DFT results

* clean copper (111) versus OH-terminated amorphous SiO2 (4.1 OH/nm²), initial uptake of bis(cyclopentadienyl)cobalt after the inhibitor acetylacetone (enol) (100 Pa; a full layer wherever it stays), precursor at 10 Pa: transition-state theory on optB88-vdW//r²SCAN+rVV10 (no better than guessing on published processes) (remark: r2SCAN+rVV10 missed its lab check on sticking probabilities; first steps on ideal surfaces, not a film's selectivity; one patch of a glass that a learned potential made; the slab has a lower form; this approach missed its lab check on selectivity; uptake on Cu(111) is rough) log10 of the uptake rate on Cu(111) over that on SiO2 (150 °C) 2.2, log10 of the uptake rate on Cu(111) over that on SiO2 (250 °C) 0.6, log10 of the uptake rate on Cu(111) over that on SiO2 (350 °C) -0.5